With r2SCAN+rVV10, we obtain for the Fm-3m Au(111)/C2/c BiO2(111) interface, fit 2 a minimum interfacial distance of 2.13 Å and an interface dipole of -0.974 eV.
With r2SCAN+rVV10, we obtain for the I4/mcm Ta2B(001)/Pm-3m BaZrO3(100) interface a minimum interfacial distance of 2.09 Å and an interface dipole of 2.06 eV.
With r2SCAN+rVV10, we obtain for the P63/mmc Co(0001)/Fm-3m Li2O(111) interface a minimum interfacial distance of 2.62 Å and an interface dipole of 2.05 eV.
With r2SCAN+rVV10, we obtain for P63mc GaN(10-10) on 6H SiC(10-10), fit 3 a minimum interfacial distance of 1.74 Å and an interface dipole of -1.07 eV.